Calculations on the reaction chd* → cyclo[CH2CHCHCHCHCH]* + H* on Ru(0001) precovered with 2.9 tmm per nm² (1.02 nm² cell, chd: 1,3-cyclohexadiene, tmm: trimethylenemethane) with r2SCAN+rVV10//rev-vdW-DF2 (remark: the same calculation in rev-vdW-DF2 missed its lab check on clean surfaces' barriers; it binds differently on the clean surface) yield a change in transition-state energy from the clean surface, with both energies relative to the gas of 2.85 eV.
Calculations on the surface reaction NH₃_ads → NH₂_ads + H_ads on Rh(211) with 9.4 × 10¹⁴ cm⁻² of preadsorbed NH (surface cell area 1.07 nm²) with optB88-vdW//rev-vdW-DF2 (remark: the same calculation in rev-vdW-DF2 missed its lab check on clean surfaces' barriers; it binds differently on the clean surface) yield a change in transition-state energy from the clean surface, with both energies relative to the gas of 0.88 eV.
With rev-vdW-DF2, we obtain for the elementary step SiH₂Cl₂* → SiHCl₂* + H* on the Ni/Si-terminated NiSi(111) surface precovered by 0.6 iPr-dad nm⁻² (1.54 nm² cell, iPr-dad: 1,4-diisopropyl-1,4-diazabutadiene) (remark: this method missed its lab check on clean surfaces' barriers; the clean surface's cell may differ in width; it binds differently on the clean surface) a change in transition-state energy from the clean surface, with both energies relative to the gas of 0.07 eV.
Calculations on the reaction H₂O* + F* → HF* + OH* on Ir(211) precovered with 12.8 F per nm² (surface cell area 1.09 nm²) with r2SCAN+rVV10//rev-vdW-DF2 (remark: the same calculation in rev-vdW-DF2 missed its lab check on clean surfaces' barriers; the layer rearranges into a higher form than its reference, and a lower one may exist; it binds differently on the clean surface; the clean surface's value is doubtful) yield a change in transition-state energy from the clean surface, with both energies relative to the gas of 0.76 eV.
With r2SCAN+rVV10//rev-vdW-DF2, we obtain for Al(CH₃)₂Cl(ads) → Al(CH₃)₂(ads) + Cl(ads) on Al-terminated Al₃Ti(110), N(CH₃)₂-precovered at 3.6 nm⁻² (surface cell area 1.4 nm²) (remark: the same calculation in rev-vdW-DF2 missed its lab check on clean surfaces' barriers; the layer rearranges into a higher form than its reference, and a lower one may exist; it binds differently on the clean surface; the clean surface's value is doubtful) a change in transition-state energy from the clean surface, with both energies relative to the gas of 1.00 eV.
Calculations on adsorbed SiCl₄ → adsorbed SiCl₃ + adsorbed Cl on Co/Si-terminated CoSi(100) bearing 1.3 iPr-amd ligands per nm² (1.56 nm² cell, iPr-amd: N,N'-diisopropylacetamidinate) with r2SCAN+rVV10//rev-vdW-DF2 (remark: the same calculation in rev-vdW-DF2 missed its lab check on clean surfaces' barriers; DFT didn't follow the whole path; the slab's lower magnetic state isn't used; the clean surface's cell may differ in width) yield a change in transition-state energy from the clean surface, with both energies relative to the gas of 0.07 eV.
Calculations on the reaction MoO₂Cl₂* + B* → MoO₂Cl* + BCl* on Mo(321) precovered with 16.2 B per nm² (surface cell area 1.11 nm²) with rev-vdW-DF2 (remark: this method missed its lab check on clean surfaces' barriers; the barrier may be far too high, as the path may not begin at the reactant's lowest pose; the surface itself rearranges; the layer rearranges into a higher form than its reference, and a lower one may exist; the search may have missed a lower arrangement of the layer; the clean surface's value is doubtful) yield a change in transition-state energy from the clean surface, with both energies relative to the gas of 3.12 eV.
With r2SCAN+rVV10//rev-vdW-DF2, we obtain for the reaction Si₃H₈* → SiH₃SiH₂SiH₂* + H* on Si-terminated IrSi(011) (axes b < a < c) precovered with 5.1 F per nm² (surface cell area 1.57 nm²) (remark: the same calculation in rev-vdW-DF2 missed its lab check on clean surfaces' barriers; the clean surface's value is doubtful) a change in transition-state energy from the clean surface, with both energies relative to the gas of -0.13 eV.
Calculations on SiH₃CH₃* → CH₃* + SiH₃* on Si-terminated TaSi₂(101̄2) with 11.8 preadsorbed Si atoms/nm² (surface cell area 1.53 nm²) with optB88-vdW//rev-vdW-DF2 (remark: the same calculation in rev-vdW-DF2 missed its lab check on clean surfaces' barriers; the clean surface's value is doubtful) yield a change in transition-state energy from the clean surface, with both energies relative to the gas of 0.70 eV.
Calculations on the surface reaction Si₃H₈_ad → SiH₃SiHSiH₃_ad + H_ad on Si-terminated NbSi₂(101̄2) in the presence of 5.2 coadsorbed I per nm² (surface cell area 1.53 nm²) with rev-vdW-DF2 (remark: this method missed its lab check on clean surfaces' barriers; the layer rearranges into a higher form than its reference, and a lower one may exist; it binds differently on the clean surface) yield a change in transition-state energy from the clean surface, with both energies relative to the gas of 1.17 eV.
With RPBE//rev-vdW-DF2, we obtain for the reaction RuCl4* + H* → RuCl3* + HCl* on Ru/Si-terminated CsCl-type RuSi(110) precovered with 12.3 H per nm² (surface cell area 0.97 nm²) (remark: the clean surface's value is doubtful) a change in transition-state energy from the clean surface, with both energies relative to the gas of 1.94 eV.
Calculations on the reaction H2* → 2 H* on Al/Co-terminated CoAl(110) precovered with 14.3 Al per nm² (0.91 nm² cell) with rev-vdW-DF2 (remark: this method missed its lab check on clean surfaces' barriers; the clean surface's value is doubtful; it binds differently on the clean surface) yield a change in transition-state energy from the clean surface, with both energies relative to the gas of 0.59 eV.
With optB88-vdW//rev-vdW-DF2, we obtain for the reaction Si2Cl6* → 2 SiCl3* on Si-terminated PtSi(011) (axes b < a < c) precovered with 17.7 Pt per nm² (surface cell area 1.58 nm²) (remark: the same calculation in rev-vdW-DF2 missed its lab check on clean surfaces' barriers; a lower path, on which other bonds change too, may exist; only an estimate, as no saddle converged; it binds differently on the clean surface; the clean surface's value is doubtful) a change in transition-state energy from the clean surface, with both energies relative to the gas of -0.21 eV.
With r2SCAN+rVV10//rev-vdW-DF2, we obtain for the reaction Al(N(CH3)2)3* → Al(N(CH3)2)2* + N(CH3)2* on Al-terminated RuAl(100) precovered with 2.5 (Cp) per nm² (surface cell area 1.61 nm²) (remark: the same calculation in rev-vdW-DF2 missed its lab check on clean surfaces' barriers; it binds differently on the clean surface) a change in transition-state energy from the clean surface, with both energies relative to the gas of 2.20 eV.
With rev-vdW-DF2, we obtain for the reaction ScCp2Cl* → Sc(cyclo[CCHCHCHCH])CpCl* + H* on Al/Sc-terminated Al3Sc(111) precovered with 15.3 Al per nm² (surface cell area 2.03 nm²) (remark: this method missed its lab check on clean surfaces' barriers; the surface itself rearranges; it binds differently on the clean surface) a change in transition-state energy from the clean surface, with both energies relative to the gas of 0.53 eV.
With rev-vdW-DF2, we obtain for the elementary step SiH₂Cl₂* → SiHCl₂* + H* on the Si-terminated (110) surface of Mo₃Si at a preadsorbed Si coverage of 8.9 nm⁻² (surface cell area 1.35 nm²) (remark: this method missed its lab check on clean surfaces' barriers; it binds differently on the clean surface) a change in transition-state energy from the clean surface, with both energies relative to the gas of 1.25 eV.
Calculations on the reaction SiH₃Cl* → SiH₃* + Cl* on Si-terminated tetragonal MoSi₂(112) precovered with 1.8 C₆H₆ per nm² (surface cell area 1.65 nm²) with optB88-vdW//rev-vdW-DF2 (remark: the same calculation in rev-vdW-DF2 missed its lab check on clean surfaces' barriers; the clean surface's cell may differ in width) yield a change in transition-state energy from the clean surface, with both energies relative to the gas of 0.15 eV.
With RPBE//rev-vdW-DF2, we obtain for chlorine transfer to the surface (Al(CH₃)₂Cl* → Al(CH₃)₂* + Cl*) on θ-CuAl₂(001) with Al termination and an initial I adatom density of 6.8 nm⁻² (surface cell area 1.46 nm²) (remark: the saddle has no imaginary mode on a rigid slab; the surface itself rearranges; it binds differently on the clean surface) a change in transition-state energy from the clean surface, with both energies relative to the gas of 1.69 eV.